First-principles data

Within GGA-PBEsol, the band of the scissor of BH2 bonded to two Ge (one mode per cell) at the reacting site after the step B2H6(g) → BH3* + BH3(g) (at the two atoms of one dimer (bare Ge and bare Ge)) on otherwise H-passivated Ge(001)-(2×1) surface (supercell cross-section 2.6 nm²) (remark: not checked against measurements; the product may have lower forms) is found to have an infrared intensity (per cell, field normal to the surface) of 18 km/mol.
Within r2SCAN on HSE06 geometries, the (Si$_{N}$ + Mg$_{Si}$) complex in β-trisilicon tetranitride [P6$_{3}$/m] (charge -2, spin 1/2, on the N site with 3 Si at a mean 1.74 Å, about Cs symmetry, nucleus: Mg with 4 N at 1.89 to 2.29 Å and 1 Si at 2.46 Å, part of the defect, 2.46 Å from the atom with the most spin) (remark: the isotropic part lacks core polarization) is found to have an isotropic ²⁵Mg hyperfine coupling a of -8.44 MHz and an axial ²⁵Mg hyperfine coupling b (A∥ = a + 2b) of -2.62 MHz.
CH$_{3}$C(CH)N* → CH$_{2}$C(CH)N* + H* on θ-CuAl$_{2}$(101) (Al/Cu-terminated) was studied in r2SCAN+rVV10//rev-vdW-DF2 (remark: not checked against measurements; the surface itself rearranges), where its reaction energy (each species adsorbed separately) equals 0.17 eV.
Within rev-vdW-DF2, the band of the N-C stretch of CH3 bonded to N (mixed with the N-C stretch of CH2 bonded to C and N; the higher in wavenumber of 2 such; one mode per cell) at the reacting site before the step (O)2Hf(NEtMe)2* + H2O → (O)2Hf(NEtMe)(OH)* + HNEtMe (earlier: Hf(NEtMe)4 binds at O-H and loses NEtMe as HNEtMe, then the grafted group loses NEtMe as HNEtMe to another O-H) on amorphous SiO2 with 4.1 OH per nm² (1.5 nm² cell) (remark: not checked against measurements; one small patch, and a learned potential made the glass) is found to have an infrared intensity (per cell, field normal to the surface) of 9.0 km/mol.
Within HSE06 ΔSCF on r2SCAN+rVV10 geometries, a Cl atom (in BCl2; bonded to B, and to Al of the surface) of the adsorbed product of the step BCl3 → BCl2* + Cl* on clean (0001)-oriented α-Al$_{2}$O$_{3}$ surface (at a coverage of 0.73/nm²) (remark: its lab check passed, but had no case like this; the product may have lower forms) is found to have a core-level Cl 2p3/2 binding energy (from the vacuum level of the adsorbate-free surface, calibrated to one measured line) of 207.01 eV.
The recoil ejection of GaCl from the surface of GaN(0001) covered with ¾ Cl per top-layer Ga (E$_{kick}$ = 8.724 eV away from the surface along its normal, on GaCl as a whole incl. bridging ligands, single run, 3 Ga-N, 1 Ga-Cl and 1 Cl-Ga anchoring bonds, Ga 2.12 Å below the topmost atom, 1.05 nm² cell, 0 K, fragment tracked as kicked atoms with attached ligands, dissociated ones removed) was studied in r2SCAN molecular dynamics (remark: may be off, as the trajectory didn't conserve energy well), where its magnetic moment within the departing fragment's atomic spheres (at 201.44 fs) equals 0.00 μB, its magnetic moment within the departing fragment's atomic spheres (at 274.42 fs) equals 0.00 μB, its magnetic moment within the departing fragment's atomic spheres (at 395.12 fs) equals 0.00 μB and its magnetic moment within the departing fragment's atomic spheres (at 456.87 fs) equals 0.00 μB.
A Cl atom (bonded to B, and to Al of the surface; one of 2 alike) of intact adsorbed BCl3 on AlN(0001), with three F for every four top Al atoms (coverage 1.00 per nm²) was studied in HSE06 ΔSCF on r2SCAN+rVV10 geometries (remark: its lab check passed, but had no case like this; the slab has an unscreened polarization field; the slab's own field lowers the top's lines by roughly 0.55 eV against the substrate's; a bond of the surface opens), where its core-level Cl 2p3/2 binding energy (from the vacuum level of the adsorbate-free surface, calibrated to one measured line) equals 206.63 eV.
The point defect Mg$_{Ga}$ in alpha-gallium sesquioxide (charge state +1) was studied in HSE, where its on-site force constant of Mg (softest direction) equals 9.6 eV/Å², its on-site force constant of Mg (intermediate direction) equals 13.0 eV/Å² and its on-site force constant of Mg (stiffest direction) equals 23.2 eV/Å².
Within r²SCAN, amorphous indium tin zinc oxide (In:Sn:Zn = 1:1:1 in atomic ratio) with interstitial hydrogen (q = +1, hydroxyl site: O coordinated by Sn (2.13 Å), Sn (2.24 Å), In (2.56 Å), next O 2.09 Å away from H) (remark: a learned potential made the glass; this method's wavenumbers just missed their lab check) is found to have a harmonic O-H stretch wavenumber of 3597 cm-1, a O-H bond length of 0.975 Å and a Bader charge of H of 0.60 e.
Within HSE, the (W$_{In}$ + Li$_{Zn}$) complex in indium gallium zinc oxide (InGaZnO$_{4}$) [P2/m] (Ga and Zn ordered in rows, charge 0, spin 1, on the In site with 6 O at a mean 2.19 Å, about C1 symmetry, nucleus: O with 1 W at 1.98 Å, 1 Li at 2.05 Å and 2 In at 2.17 to 2.21 Å, 1.98 Å from the atom with the most spin) (remark: sensitive to the k-mesh) is found to have an isotropic ¹⁷O hyperfine coupling a of -2.18 MHz, an axial ¹⁷O hyperfine coupling b (A∥ = a + 2b) of -3.76 MHz, a quadrupole coupling eQVzz/h of ¹⁷O of 2.49 MHz, a field-gradient asymmetry η of 0.32, a net spin on the atom (in its Voronoi cell) of 0.054 electrons and a net p spin on the atom (in its PAW sphere) of 0.007 electrons.
Within HSE, H at an interstitial site in amorphous In-Mg oxide (In:Mg = 5:1 at. ratio) (mean over 3 sites with 1 In and 1 Mg nearby) (remark: a learned potential made the glass; probably too shallow; leaves out levels buried in the valence band) is found to have a filled Kohn-Sham level of H relative to the conduction band minimum (charge -1) of -1.53 eV.
Within RPBE//r2SCAN+rVV10, the reaction WF6 → WF5* + F* (dissociative adsorption) on clean Au(111) (periodic surface cell, 1.16 nm²) (remark: r2SCAN+rVV10 missed its lab check on barriers) is found to have an activation barrier (from the adsorbed state) of 2.90 eV, a transition-state energy (relative to the separated reactants) of 3.14 eV and an overall barrier (largest rise from any state to a later one) of 3.14 eV.